Computed values

r2SCAN+SOC predicts that a neutral vacant W site in Nb6WRh [I4/mmm] (simulation box of 32 atoms) has a density of states within about 0.4 eV of the Fermi level of 0.828 states/eV per atom. HSE06 hybrid DFT predicts that Li2PbSnS2Se2 [C2] has a calculated widest gap near the Fermi level of 2.552 eV and a calculated gap between filled and empty levels of 2.552 eV. DFT (PBEsol) predicts that a (10-10)-oriented BaTaSe3 surface [P63/mmc] (18.4 Å thick film) has a calculated band gap of 0.0 eV. WC gives Te substituting for Sb (site 1 of 2) in In3GaSb4 [C2] (1 in 12) a density of states within about 0.4 eV of the Fermi level of 0.434 states/eV per atom.